According to HSE06 on r2SCAN geometries, a Ga atom (neighbours O at 1.79, 1.82 and 1.82 Å; nearest metal Ga at 3.27 Å; 1.83 Å from the defect) at an O vacancy (charge +1; the missing O was bonded to 2 Ga and 1 Zn; nearest metals Ga at 1.7 Å, Ga at 1.8 Å, Zn at 3.3 Å, Ga at 3.9 Å and In at 3.9 Å) in InGaZnO₄ in a low-density amorphous state at 5.24 g/cm³ (remark: not checked against measurements; a learned potential made the glass; this method's Ga and In couplings were 30 to 70% too small in two measured radicals; the isotropic part lacks core polarization; this form is never the stable one in HSE06) has an A_iso(⁶⁹Ga) of 310 MHz, a gallium-69 principal hyperfine value of least magnitude of 282 MHz, a principal ⁶⁹Ga HFCC (middle in magnitude) of 283 MHz and a principal ⁶⁹Ga hyperfine coupling constant of largest magnitude of 365 MHz.
At the HSE06 on r2SCAN geometries level, a Ga atom (neighbours O at 1.83, 1.83, 1.91, 2.06 and 2.12 Å; nearest metal Ga at 3.11 Å; 5.07 Å from the defect) at an O vacancy holding one H (charge 0; as H on metal; the missing O was bonded to 3 Ga; nearest metals Ga at 1.6 Å, Ga at 2.0 Å, Ga at 2.1 Å, Ga at 3.3 Å and Ga at 3.4 Å) in non-crystalline Ga₂O₃ (remark: not checked against measurements; a learned potential made the glass; this method's Ga and In couplings were 30 to 70% too small in two measured radicals; the isotropic part lacks core polarization; this form is never the stable one in HSE06) shows an A_iso(⁶⁹Ga) of 68.1 MHz, a gallium-69 principal hyperfine value of least magnitude of 65.9 MHz, a principal ⁶⁹Ga HFCC (middle in magnitude) of 66.1 MHz and a principal ⁶⁹Ga hyperfine coupling constant of largest magnitude of 72.4 MHz.